DFT results

Within HSE06, the (11-20) surface plane of MnFeSSe (space group R3m, rhombohedral) (5.2 Å film) is found to have a net magnetic moment μ of 1.58 μ_B/atom.
The (11-20) surface of CoAg (space group P-6m2) (5.3 Å film) was studied in LDA, where its net magnetic moment μ equals 0.85 μ_B/atom.
Within r²SCAN, the (110) surface of NdB6 (space group Pm-3m) (5.8 Å film) is found to have a net magnetic moment μ of 0.53 μ_B/atom.
Within r2SCAN+rVV10, bcc Fe (space group Im-3m, cubic) is found to have a net magnetic moment μ of 2.61 μ_B/atom. In experiments on it, the saturation moment per atom is 2.216 μB (extrapolated to 0 K).